## reaction Al(acac)(CH3)2* → Al(acac)(CH3)* + CH3* on Al/Cu-terminated η2-CuAl(001) (axes b < c < a), acac: acetylacetonate
harmonic transition-state theory on optB88-vdW//rev-vdW-DF2 results
remark: the same calculation in rev-vdW-DF2 missed its lab check on barriers
log10 of the forward rate constant in s⁻¹ (200 °C): 8.5
log10 of the forward rate constant in s⁻¹ (300 °C): 9.2
log10 of the forward rate constant in s⁻¹ (400 °C): 9.7
log10 of the backward rate constant in s⁻¹ (300 °C, per site at unit coverages): 3.8
log10 of the reaction probability per collision from the gas (300 °C): 0.0

## amorphous In-Ga mixed oxide with a molar In-to-Ga ratio of 2:1, In atom (bonded to 5 O and 1 H; to 6 O without the defect; 2.19 Å from the defect) at interstitial H (charge -1; as H on metal; nearest metals Ga at 1.7 Å, In at 2.2 Å, In at 2.8 Å, Ga at 2.9 Å and Ga at 3.1 Å)
r2SCAN results
remark: such values missed their lab check, which had only other elements; a learned potential made the glass; the structure isn't a minimum in HSE06; usually not the lowest form at this charge
quadrupole coupling C_Q of ¹¹⁵In: -320 MHz
field-gradient asymmetry η: 0.76

## HfO2 in Pca21, N on O's site next to Y on Hf's site, in its lowest form at each charge
HSE06 results
remark: the supercell may bias an open shell's anisotropy; not checked against measurements
lowest principal value of the elastic dipole (positive if it expands the crystal) (charge +1, Fermi level at the valence band top): 8.5 eV
middle principal value of the elastic dipole (positive if it expands the crystal) (charge +1, Fermi level at the valence band top): 16.4 eV
highest principal value of the elastic dipole (positive if it expands the crystal) (charge +1, Fermi level at the valence band top): 24.6 eV

## growth of solid Ti5Si3 from vapor-phase reactants (5 Ti(CH3)Cl3 + 7 Si3H8 → Ti5Si3 + 3 SiH3CH3↑ + 15 SiH3Cl↑ + 2 CH4↑)
ωB97M(2) with measured sublimation enthalpies and rev-vdW-DF2's formation energy of the solid results
remark: the same calculation in ωB97M-V missed its lab check
reaction enthalpy at 298 K: -7.77 eV

## amorphous mixed oxide of indium, gallium and zinc in the atomic proportions 2:1:1, Ga atom (bonded to 4 O; 3.49 Å from the defect) at an O vacancy (charge 0; the missing O was bonded to 3 In and 1 Zn; nearest metals In at 1.8 Å, Zn at 2.1 Å, In at 2.3 Å, In at 2.3 Å and Ga at 3.3 Å)
HSE06 on r2SCAN geometries results
remark: such values missed their lab check; a learned potential made the glass
quadrupole coupling C_Q of ⁷¹Ga: 18.4 MHz

## unmodified iridium (111), ordered monolayer of the phosphonic acid C10H6F17O3P (R-PO(OH)2 → RPO3H* + ½ H2, R = 1H,1H,2H,2H-perfluorodecyl), 1-molecule cell, 2.24 molecules/nm²
r2SCAN+rVV10 on rev-vdW-DF2 geometries results
remark: not checked against measurements; a thicker slab probably binds a little more strongly
reaction energy per molecule (from the uncoated surface and the gas, negative if favourable): -1.94 eV

## wurtzite GaN with Be on 25% of the cation sites and Zr on 25% of the cation sites, stress-free, one quasi-random Ga24Be12Zr12N48 cell, single domain
r2SCAN results
remark: the same calculation in r2SCAN+rVV10 missed its lab check
piezoelectric constant d33: 9.9 pm/V
piezoelectric constant d31: -3.5 pm/V
piezoelectric constant d15: -0.5 pm/V
piezoelectric constant d33,f of a clamped film (along c): 6.84 pm/V

## stibnite antimony trisulfide in Pnma, orthorhombic, Sn(Sb), Wyckoff 4c, CN = 5 (S), d_avg = 2.70 Å
DD-RSH-CAM results
remark: this method missed its lab check
transition level above valence band (+1/-1): 0.66 eV
transition level below conduction band (+1/-1): 1.16 eV